Calculated properties

When RbTlS(1 1 0) in C2/m (8.4 Å film) is calculated with DFT-HSE06, the theoretical band-gap energy is 1.80 eV.

We ran LC-ωPBE on SiTe₂ in P4₁2₁2 and found that its theoretical band-gap energy is 6.06 eV.

When CaBi2O6 in P-31m is calculated with DFT (LDA), the theoretical band-gap energy is 0.64 eV.

When Ta₄Mn₆NiAu in P-3m1 is calculated with DFT (LDA), the theoretical band-gap energy is 0.00 eV.

When Pd₂Ag₇ in P-62m is calculated with LAK, the theoretical band-gap energy is 0.00 eV.

When a (001)-oriented slab of HfNb₆Mo₂ (about 9 Å thick (on the ordered crystal's own axes), with Ta for the outermost Nb) is calculated with MS-B86bl, the theoretical band-gap energy is 0.00 eV.

When CaYCu₂Ge₂(11-20) in P-3m1 (4.2 Å film) is calculated with DFT-HSE06, the theoretical band-gap energy is 0.00 eV.

We ran DFT-r2SCAN on Zr₂InN in Cmcm and found that its theoretical band-gap energy is 0.00 eV.

When SnGe₂(1 0 0) in Imma (8.4 Å film, hydrogen-capped) is calculated with HSEsol, the theoretical band-gap energy is 1.24 eV.

We ran r²SCAN+SOC on the (110) surface of VMo3 in Fm-3m (6.5 Å film) and found that its theoretical band-gap energy is 0.00 eV.

When a (10-10)-oriented slab of Sr₂CaAg₆ (about 7 Å thick ({11-20} on the underlying hexagonal axes)) is calculated with DFT-r2SCAN, the theoretical band-gap energy is 0.00 eV.

We ran N12 on Ag₂SnSeTe₂ in Cmc2₁ (remark: doubtful: the gap is so narrow that the bands may be crossed or inverted) and found that its theoretical band-gap energy is 0.04 eV.

We ran HSE03 on NiSiP₂(11-20) in P3m1 (8.6 Å film) and found that its theoretical band-gap energy is 0.00 eV.

We ran DFT-HSE06 on TaNi₇As₂ in I4/mmm and found that its theoretical band-gap energy is 0.00 eV.

When the (110) surface of M-type GdTaO4 in C2/c (4.8 Å film) is calculated with DFT-HSE06, the theoretical band-gap energy is 4.88 eV.

We ran DFT-HSE06 on the (100) surface of Sc6RuCo in I4/mmm (6.7 Å film) and found that its theoretical band-gap energy is 0.00 eV.